Calculations on Rh(hfac)(CO)2 adsorbed on Rh(211) precovered with 11.2 B per nm² (1.78 nm² cell, hfac: hexafluoroacetylacetonate) with r²SCAN+rVV10//rev-vdW-DF2 (remark: the same calculation in rev-vdW-DF2 missed its lab check on clean surfaces; the slab's lower magnetic state isn't used) yield an adsorption energy (negative if bound) of -3.96 eV.

Calculations on Ni(CO)4 adsorbed on Ni/Si-terminated NiSi(111) precovered with 2.6 N(CH3)2 per nm² (1.16 nm² cell) with optB88-vdW//rev-vdW-DF2 (remark: the same calculation in rev-vdW-DF2 missed its lab check on clean surfaces) yield an adsorption energy (negative if bound) of -0.48 eV.